- COOH* → CO2* + H* step on the Al-terminated γ-TiAl(110) slab: harmonic transition-state theory on r2SCAN+rVV10//rev-vdW-DF2 (remark: the same calculation in rev-vdW-DF2 missed its lab check on barriers; the slab's lower magnetic state isn't used) log10 of the forward rate constant in s⁻¹ (200 °C) 6.7, log10 of the forward rate constant in s⁻¹ (300 °C) 7.8, log10 of the forward rate constant in s⁻¹ (400 °C) 8.6, log10 of the backward rate constant in s⁻¹ (300 °C, per site at unit coverages) -2.4
- clean Mo(110), reaction MoCl5 → MoCl4* + Cl* at a full inhibitor layer of acetic acid (bound by AcOH → C2H3O* + O* + ½ H2; 3.9 per nm²), less one molecule per cell,, 1.54 nm² cell, gas at 10 Pa: transition-state theory on r2SCAN+rVV10 (remark: not checked against measurements; an upper limit; the inhibitors move aside, over an unknown barrier; with estimated vibrations) log10 of the reaction probability per collision (400 °C) 0.0
- gas-phase dissociation GaCl3(PMe3) → GaCl3 + PMe3: r2SCAN-D4//ωB97X-D3(BJ) (remark: not checked against measurements) bond dissociation energy at 0 K 1.63 eV
- gaseous (CF3)2CHOH, name: hexafluoroisopropanol: binary-encounter-Bethe (BEB) theory on Hartree-Fock orbitals with an ωB97M-V threshold (remark: not checked against measurements) electron energy at the peak of the ionization cross section 121 eV
- alpha-quartz silica (space group P3_221, trigonal), point defect Pt(Si), net spin 1 μB at charge -1 and 0 μB at charge -2, in a metastable form at charge -2: HISS (remark: such values missed their lab check) relaxation energy (charge -1, from the geometry of charge -2) 1.09 eV, Huang Rhys factor (charge -1, from the geometry of charge -2) 30, effective phonon energy (charge -1, along the -1/-2 configuration coordinate) 28 meV, relaxation energy (charge -2, from the geometry of charge -1) 1.15 eV, Huang Rhys factor (charge -2, from the geometry of charge -1) 31, effective phonon energy (charge -2, along the -1/-2 configuration coordinate) 29 meV
- clean Cu(111), reaction HfCl4 → HfCl3* + Cl* at a full inhibitor layer of ethanol (bound by EtOH → C2H5O* + ½ H2; 4.7 per nm²), 1.48 nm² cell: r2SCAN+rVV10 (remark: includes a rearrangement of the surface; the inhibitors move aside, over an unknown barrier) Bader charge of the reacting Cu atom at the transition state 0.13 e, Bader charge of the reacting Hf atom at the transition state 2.54 e, Bader charge of the reacting Cl atom at the transition state -0.60 e
- a-Al2O3 (7.2 OH/nm²), dicarbonyl(methylcyclopentadienyl)(nitrosyl)molybdenum adsorbed on a full inhibitor layer of acetylacetone (enol) (bound by Hacac + OH* → C5H7O2* + H2O; 3.6 per nm²), less one molecule per cell,, 1.11 nm² cell, gas at 10 Pa: transition-state theory on HSE06-D3(BJ)//r2SCAN+rVV10 (remark: not checked against measurements; one patch of a glass that a learned potential made; the slab has a lower form; with estimated vibrations) log10 of the equilibrium fractional coverage by the intact molecule, ignoring reactions (250 °C) -8.3
- gas-phase reaction Al(CH3O)(CH3)2 → AlH(CH3)2 + HCHO: transition-state theory on ωB97M(2)//PBE0-D3(BJ) with Lindemann falloff (remark: the same calculation in ωB97M-V missed its lab check on main-group rates; the saddle lies below the separated products) log10 of the rate constant in s⁻¹ (300 °C, in 100 Pa of N2) -4.7
- the reaction Ta((CH3)3CN)(N(CH3)2)3* → Ta((CH3)3CN)(N(CH3)2)2* + N(CH3)2* on Si-terminated TaSi2(10-12): rev-vdW-DF2 (remark: this method puts whole depositions too far uphill) reaction energy (each species adsorbed separately) -1.61 eV
- gaseous Cr(OH), name: hydroxochromium: PBE0-D3(BJ)//ωB97X-D3(BJ) (remark: not checked against measurements) vertical ionization energy 7.76 eV, adiabatic ionization energy 7.66 eV, vertical electron affinity 0.54 eV, adiabatic electron affinity 0.57 eV, anion vertical detachment energy 0.60 eV
- breakdown of CHCHO already adsorbed on ruthenium (0001) into HCO* and CH*: rev-vdW-DF2 (remark: not checked against measurements) reaction energy (each species adsorbed separately) -0.20 eV
- InGaZnO4 quenched into the amorphous state at 3 K ps⁻¹, O atom (bonded to 2 In and 2 Ga; to 2 In and 1 Ga without the defect; 3.45 Å from the defect) at an O vacancy (charge +2; the missing O was bonded to 2 Ga and 1 Zn; nearest metals Ga at 1.9 Å, Ga at 2.0 Å, Zn at 2.7 Å, Zn at 2.8 Å and Zn at 3.2 Å): LAK on r2SCAN geometries (remark: such values missed their lab check; a learned potential made the glass) quadrupole coupling C_Q of ¹⁷O -2.26 MHz
- a-HfO2 (6.7 OH/nm²), ethanethiol adsorbed, 1.19 nm² cell: HSE06-D3(BJ)//r2SCAN+rVV10 (remark: not checked against measurements; one patch of a glass that a learned potential made) molecular adsorption energy (negative if bound) -1.06 eV
- H-passivated Si(100)-2×1 with each dimer atom bonded to one H, reaction Si-H* + AsH3 → Si-AsH2* + H2, 1.18 nm² cell, gas at 10 Pa: transition-state theory on HSE06-D3(BJ)//r2SCAN+rVV10 (remark: r2SCAN+rVV10 missed its lab check on sticking probabilities; with estimated vibrations) log10 of the net rate per site in s⁻¹, ignoring competing reactions (150 °C) -19.2, log10 of the net rate per site in s⁻¹, ignoring competing reactions (250 °C) -15.2, log10 of the net rate per site in s⁻¹, ignoring competing reactions (350 °C) -12.5, log10 of the net rate per site in s⁻¹, ignoring competing reactions (450 °C) -10.5
- monoclinic Al7GaN8 (space group Cm, monoclinic), point defect Zr(Al), an ordered alloy, on the 4b site with 4 N neighbours at a mean 1.89 Å: DD-RSH-CAM (remark: less sure for a partly filled d or f shell; a lower state may be missing; a charge may not be stable; this method missed its lab check) transition level above valence band (0/-1) 5.78 eV, transition level below conduction band (0/-1) 0.21 eV
- an isolated pair of neutral Cl and La atoms, lowest electronic state found, relative to the separate atoms: scalar-relativistic r2SCAN (remark: not checked against measurements; r2SCAN's free La atom has a configuration that isn't the lowest in CCSD(T)) interaction energy (1 Å apart) 167.3 eV, interaction energy (1.1 Å apart) 113.6 eV, interaction energy (1.2 Å apart) 75.75 eV, interaction energy (1.3 Å apart) 50.16 eV, interaction energy (1.4 Å apart) 32.98 eV, interaction energy (1.5 Å apart) 20.91 eV
- a 3-atom Ag cluster on monolayer WSe2, lowest form found, unreacted with the surface: GGA-PBEsol (remark: the same calculation in r2SCAN+rVV10 missed its lab check) binding energy per atom against isolated adatoms (positive if bound) 0.77 eV, energy to detach one atom as an isolated adatom 1.11 eV, energy per atom relative to the bulk metal 1.62 eV, binding energy per atom against free atoms (positive if bound) 1.47 eV
- the gas-phase ion-pair formation e⁻ + InH2Br → InH2⁺ + Br⁻ + e⁻: r2SCAN-D4//ωB97X-D3(BJ) (remark: not checked against measurements) thermochemical threshold energy at 0 K 7.15 eV
- the aqueous cleavage of the Ga-O bond of Ga(OH)2(H2O)-OSn(OH)3 (a cluster model of an oxide of In, Ga, Zn or Sn, such as IGZO or ITO) by F⁻, 3 further explicit waters, etchant at 1 mol/L, a path on which the metal first binds the new group: r2SCAN-D4/SMD//B3LYP-D4 (remark: this method missed its lab check; the metal has fewer neighbors than in many solids, so may react far more easily than its film; the metal may hold too few waters; ωB97M-V's barriers on metals are below measured ones; forms with a further bridge, which can be much lower, were left out) Gibbs energy barrier at 25 °C (largest rise from the reactants or any minimum reached first) 23.8 kJ/mol, log10 of the Eyring rate per bond in s⁻¹ (25 °C, 1 mol/L of etchant) 8.6
- a free-standing (011) film of 6 cation layers cut from polar orthorhombic (Pca21) Hf0.5Zr0.5O2, polar axis c, Hf and Zr in alternate planes, with 1 × (OH⁻ added on the positive face and H⁺ added on the negative face) per 37 Å² cell: r2SCAN+rVV10 (remark: not checked against measurements; sensitive to the arrangement of H; the k-mesh can miss a band edge) ionisation energy (polarization's positive face) 6.83 eV, ionisation energy (polarization's negative face) 5.73 eV, electron affinity (polarization's positive face) 2.96 eV, electron affinity (polarization's negative face) 1.85 eV, computed band gap (counting any surface states) 3.88 eV
- Si30C10O55H30 supercell representing OSG (SiCOH) with 1 terminal methyl per 3 Si, one NH3 molecule: transition-state theory on r2SCAN+rVV10 (remark: not checked against measurements; the glass is a bond-switching model; may hold only below about 10^5 Pa; uncertain by an order of magnitude or more; a real film may be far more permeable; in some cells what the saddle joins is unconfirmed, or a lower path may be missing, or the top is approximate, as no saddle converged) log10 of the permeability in mol/(m s Pa) (dilute gas, 25 °C, median over 5 cells) -19.9
- rupture of the Ge–H bond in GeH(GeH3)2-H (a cluster representing germanium) on reaction with OH⁻ in aqueous medium, no further explicit waters, etchant at 1 mol/L, direct path with no adduct: PBE0-D3(BJ)/SMD//B3LYP-D4 (remark: this method missed its lab check; rough, as its top isn't a saddle; with so few waters the separated reactants lie too high, so the etchant seems too reactive; ωB97M-V's barriers for Ge and SiGe are far above those from measured etch rates) Gibbs energy barrier at 25 °C (largest rise from the reactants or any minimum reached first) 82.9 kJ/mol, log10 of the Eyring rate per bond in s⁻¹ (25 °C, 1 mol/L of etchant) -1.7
- monoclinic gallium oxide, diffusion of interstitial aluminum, path: the lowest for long-range travel along one line, charge +3: HSE06 (remark: a rival form or path lies close; not checked against measurements) lowest principal value of the saddle's elastic dipole less the ground state's orientation average (positive if it expands the crystal) -9.4 eV, middle principal value of the saddle's elastic dipole less the ground state's orientation average (positive if it expands the crystal) 4.6 eV, highest principal value of the saddle's elastic dipole less the ground state's orientation average (positive if it expands the crystal) 5.5 eV
- gas-phase reaction Mo(CO)5 + Si(OH)2(OSiH3)2 → MoH(OSi(OH)(OSiH3)2)(CO)5, second reactant: a molecular model of a geminal silanol; surface modeled: silica: ωB97X-D3(BJ) H-O distance (broken bond, in the product) 3.65 Å, H-O Mayer bond order (broken bond, in the product) 0.00, Mo-H distance (new bond in the product) 1.71 Å, Mo-H Mayer bond order (new bond in the product) 0.69, Mo-O distance (new bond in the product) 2.08 Å, Mo-O Mayer bond order (new bond in the product) 0.59
- theta-TaN (space group P-6m2), Sn on Ta's site: GGA-PBEsol (remark: a doubtful electronic state; not checked against measurements) change in formation energy at a hydrostatic volume change of -1.5% 150 meV, change in formation energy at a hydrostatic volume change of +1.5% -154 meV, change in formation energy at -2% biaxial strain in the (001) plane 142 meV, change in formation energy at +2% biaxial strain in the (001) plane -199 meV, change in formation energy at -1% strain under uniaxial stress along [100] 37 meV, change in formation energy at +1% strain under uniaxial stress along [100] -22 meV
- the transition state of the gas-phase ligand exchange RhF6 + AlCl3 → RhClF5 + AlCl2F, quartet path, step 1 of 2: ωB97X-D3(BJ) magnitude of the imaginary frequency 32 cm-1, F-Al distance (shorter additional bond between the two reactants) 1.78 Å, F-Al Mayer bond order (shorter additional bond between the two reactants) 0.69, F-Al distance (longer additional bond between the two reactants) 1.80 Å, F-Al Mayer bond order (longer additional bond between the two reactants) 0.67, total Hirshfeld charge on the first reactant's atoms -0.52 e
- In-substituted wurtzite GaN (16.7% cation-site substitution), (0001) film at +2% biaxial strain, one quasi-random Ga40In8N48 cell: r2SCAN+rVV10 mean Born effective charge of Ga (perpendicular to c) 2.70 e, mean Born effective charge of Ga (along c) 2.79 e, mean Born effective charge of In (perpendicular to c) 2.78 e, mean Born effective charge of In (along c) 2.99 e, mean Born effective charge of N (perpendicular to c) -2.71 e, mean Born effective charge of N (along c) -2.83 e
- monoclinic AlAu (space group P2_1/m, monoclinic), stoichiometric crystal, cell with β = 92°: RPBE + transition-state theory with r2SCAN vibrations (remark: the same calculation in r2SCAN missed its lab check on diffusion in compounds; a lower path may exist) Arrhenius activation energy at 300 °C of the net-transport (not tracer) diffusivity of Al (across (001)) 1.48 eV, log10 of the net-transport (not tracer) diffusivity of Al in cm²/s at 100 °C (across (001)) -20.5, log10 of the net-transport (not tracer) diffusivity of Al in cm²/s at 300 °C (across (001)) -13.5, log10 of the net-transport (not tracer) diffusivity of Al in cm²/s at 400 °C (across (001)) -11.6
- C in place of one W atom 1.5 Å below the W(100) surface, C relaxes off the site: r2SCAN+rVV10 on rescaled rev-vdW-DF2 geometries (remark: the same calculation in rev-vdW-DF2 missed its lab check on pure metals; metastable, as a structure with a displaced host atom lies over 1 eV lower) substitution energy (C taken from gaseous CH4 minus 2 H2, W returned to solid W) 2.00 eV, segregation energy (from the like site 4.6 Å deep, negative if this site is favored) -2.62 eV
- step Ta(CH3)Br4* + H* → TaBr4* + CH4* on Al3Ta(110) with Al termination: optB88-vdW//rev-vdW-DF2 (remark: this method puts whole depositions too far uphill) reaction energy (each species adsorbed separately) -1.43 eV
- HfO2 in the tetragonal P42/nmc structure with Ca replacing 3.12% of the cations, charge-balanced by vacancies on 1.56% of the O sites, clamped to the polar phase's (001) plane at -2% biaxial strain, in its own lowest orientation, one quasi-random Hf31CaO63 cell: GGA-PBEsol (remark: not checked against measurements) shortest edge of the pseudocubic cell 4.921 Å, middle edge of the pseudocubic cell 5.099 Å, longest edge of the pseudocubic cell 5.128 Å
- ZrO2:Sb (Pca2₁, 18.8% cation-site substitution, 4.69% of O sites vacant for charge balance), stress-free, one quasi-random Zr26Sb6O61 cell, single domain, axis 1 the long one and 3 along the polarization as counted from fluorite: r²SCAN (remark: not checked against measurements) elastic constant C11 248 GPa, elastic constant C22 282 GPa, elastic constant C33 294 GPa, elastic constant C23 103 GPa, elastic constant C13 73 GPa, elastic constant C12 95 GPa